Task: estimate the r2SCAN+rVV10 result for a t-HfO2 (101) slab in vacuum (P42/nmc, 8 cation layers) (planes indexed using lattice constants 3.6, 3.6, 5.2 Å, after adsorption of 4 H2O on each face of the 45 Å² cell) (remark: not checked against measurements; it may have no barrier to the lower form; only metastable).
Answer: effective coordination number (ECoN) of cation layer 1, counted from the surface (average of the two surfaces) 6.1, effective coordination number (ECoN) of cation layer 2, counted from the surface (average of the two surfaces) 6.6, effective coordination number (ECoN) of cation layer 3, counted from the surface (average of the two surfaces) 6.7 and effective coordination number (ECoN) of cation layer 4, counted from the surface (average of the two surfaces) 6.7

Q: What does r2SCAN+rVV10 give for a t-Hf0.5Zr0.5O2 (112) slab in vacuum (P42/nmc, 8 cation layers) (cations ordered in alternating Hf and Zr planes, 2 H2O added to each face of the 37 Å² surface cell, Miller indices for a 3.6 × 3.6 × 5.2 Å cell) (remark: not checked against measurements; it may have no barrier to the lower form; sensitive to the arrangement of H; only metastable)?
A: The ECoN in cation layer 1 (numbered from the side with the higher vacuum level) is 5.9, the ECoN in cation layer 2 (numbered from the side with the higher vacuum level) is 6.2, the ECoN in cation layer 3 (numbered from the side with the higher vacuum level) is 6.5, the ECoN in cation layer 4 (numbered from the side with the higher vacuum level) is 6.5, the ECoN in cation layer 5 (numbered from the side with the higher vacuum level) is 6.5 and the ECoN in cation layer 6 (numbered from the side with the higher vacuum level) is 6.9.